| formula | space group | theory | 400–700 nm absorption cross section per volume of a sphere in water in the small-particle limit [μm²/μm³] | 700–1350 nm absorption cross section per volume of a sphere in water in the small-particle limit [μm²/μm³] |
|---|---|---|---|---|
| CaCoZnP | P4/nmm, #129 | r2SCAN | 24 | 5.3 |
| Li₄Ga | R3̄m, #166 | r2SCAN | 40 | 3.1 |
| Sc4MgPd3 | P4/mmm | r2SCAN | 26 | 8.7 |
| Ca₂Pt₃Sn | R3̄m, #166 | r2SCAN | 25 | 4.5 |
| Hf₂Ga | I4/mcm, #140 | r2SCAN | 15 | 7.9 |
| Tb₅Tl₃ | P6₃/mcm, #193 | r2SCAN | 21 | 5.6 |
| CaCoP | P4/nmm | r2SCAN+rVV10 | 28 | 8.7 |
| Y₃Cu₃Ga₈ | C2/m, #12 | r2SCAN | 12 | 4.4 |
| Mg₆Zn₅Al | Cmmm, #65 | r2SCAN | 7.4 | 1.0 |
| palladium diselenide (PdSe₂) | Pa3̄, #205 | r2SCAN | 20 | 9.6 |
| TaPd | P4/nmm | r2SCAN | 10 | 4.3 |
| Sr₂IrGe | Amm2, #38 | r2SCAN | 19 | 5.3 |
| Li2Ca | Fd-3m | r2SCAN | 112 | 2.1 |
| LaPtGa₂Al | Imm2, #44 | r2SCAN | 17 | 5.1 |
| Sr₂PtAuP₂ | P6̄m2, #187 | r2SCAN | 21 | 6.6 |
| PdPt4Zn5 | P4/mmm | r2SCAN | 21 | 5.7 |
| Sc₆PdSb₂ | P6̄2m, #189 | r2SCAN | 17 | 6.8 |
| Hf₇Zr₃ | Immm, #71 | r2SCAN | 14 | 5.2 |
| Pt₂InAl | P6₃/mmc, #194 | r2SCAN | 16 | 6.2 |
| SrReO₂N | Pmma, #51 | r2SCAN | 20 | 19 |
| Sr2Pd4Si3 | Cmce | r2SCAN | 25 | 6.0 |
| Ta₃MnGa₂C₂ | P3m1, #156 | r2SCAN | 12 | 5.1 |
| Mg₂Pd₅ | C2/c, #15 | r2SCAN | 19 | 4.9 |
| ThCu₂Sn₂ | P4/nmm, #129 | r2SCAN | 14 | 4.8 |
| SrLa₃Al₂ | Pmc2₁, #26 | r2SCAN | 19 | 4.5 |
| ScZnGaAl | Pmmm | r2SCAN | 11 | 5.4 |
| Ba₃Mg₂Sn₉ | Immm, #71 | r2SCAN | 13 | 3.8 |
| Sn2PO4 | C2 | r2SCAN+rVV10 | 37 | 0.43 |
| ScPt₂Si | Cmcm, #63 | r2SCAN | 9.6 | 4.9 |
| Sr₂ScMg₃Sn₄ | P4̄m2, #115 | r2SCAN | 14 | 8.0 |
| Ti₂ZnN | Cmcm, #63 | r2SCAN | 16 | 5.0 |
| YIr₄Sn₆ | I4̄2m, #121 | r2SCAN | 8.0 | 5.3 |